Calculated properties

compound  symmetry  functional  lowest zone-centre optic mode frequency (negative when imaginary) [cm⁻¹]
MgSn2ZnSe4  P-42m  DFT-r2SCAN  40.40